compound & symmetry & case & method & remark & Fermi contact term for ⁶⁹Ga [MHz] & dipolar hyperfine coupling T(⁶⁹Ga) (A∥ = A_iso + 2T) [MHz] \\
\hline
monoclinic gallium oxide & - & carbon substituting for oxygen (C_O), charge +3, spin 1/2, on the O site with 3 Ga at a mean 1.91 Å, about C1 symmetry, nucleus: Ga with 3 O at 1.81 to 1.86 Å and 1 C at 2.01 Å, 2.01 Å from the atom with the most spin & hybrid DFT (HSE06) & this charge is never the stable one; the isotropic part lacks core polarization & 54.0 & 15.4 \\
gallium nitride & - & antisite gallium on the nitrogen sublattice (Ga_N), charge -1, spin 1/2, about Cs symmetry, nucleus: Ga with 3 N at 1.97 to 1.98 Å and 1 Ga at 2.20 Å, 2.2 Å from the atom with the most spin & r2SCAN on HSE06 geometries & the isotropic part lacks core polarization; in a test radical the isotropic part was over 25% off the all-electron value & -35.1 & 4.78 \\
IGZO & P2/m & fluorine–lithium complex (F_O–Li_Zn), Ga and Zn ordered in rows, charge +2, spin 1, on the O site with 3 In and 1 Zn at a mean 2.12 Å, about C1 symmetry, nucleus: Ga with 5 O at 1.85 to 2.09 Å, 1.97 Å from the atom with the most spin, mean of 2 alike & DD-PBE0 on HSE06 geometries & the isotropic part lacks core polarization & -33.2 & 0.53 \\
zinc-blende GaP & F-43m & vacancy of Ga, charge -1, spin 1, about C3v symmetry, nucleus: Ga with 4 P at 2.36 to 2.37 Å, 4.61 Å from the atom with the most spin, mean of 3 alike & PBEsol on HSE06 geometries & the isotropic part lacks core polarization & -4.59 & -0.12 \\
gallium arsenide & - & gallium vacancy (V_Ga), charge -1, spin 1, about C3v symmetry, nucleus: Ga with 4 As at 2.44 to 2.47 Å, 2.44 Å from the atom with the most spin, mean of 3 alike & hybrid DFT (HSE06) & probably depends on the cell's size; the isotropic part lacks core polarization & -21.7 & 1.35 \\